Computed values

PBEsol run on dimerized Si(100) slab (2×1 reconstruction, one terminal H per dimer atom), band of the O-C stretch of CH3 bonded to O (mixed with the symmetric Hf-O stretch of O bonded to C and Hf; the higher in wavenumber of 2 such; one mode per cell) at the reacting site after the step Si-H* + Hf(OMe)4 → Si-Hf(OMe)3* + MeOH, in-plane cell area of 1.2 nm² (remark: not checked against measurements; the product may have lower forms; rough, from few k-points) finished: per-cell infrared absorption intensity summed over x and y in the surface plane = 13 km/mol